| formula | system | method | remark | result |
|---|---|---|---|---|
| the aqueous equilibrium [Zn(C5H7O2)(H2O)4]⁺ + C5H7O2⁻ ⇌ [Zn(C5H7O2)2(H2O)2] + 2 H2O | ligand, in any protonation state: acetylacetonate | ωB97M-V/SMD//B3LYP-D4 with 12 explicit outer waters | this method missed its lab check; the method's mean absolute error on like measurements is 2.5 log units | log10 of the binding constant at 25 °C 6.2; standard Gibbs energy of reaction at 25 °C -35.2 kJ/mol |
| the aqueous equilibrium [In(C3H2O4)2(H2O)2]⁻ + C3H2O4²⁻ ⇌ [In(C3H2O4)3]³⁻ + 2 H2O | ligand, in any protonation state: malonate | LC-ωPBE-D3(BJ)/SMD//B3LYP-D4 with no outer waters | the same calculation in ωB97M-V/SMD missed its lab check; the method's mean absolute error on like measurements is 10.4 log units; a structure keeps a stray imaginary mode | log10 of the binding constant at 25 °C 12.0 |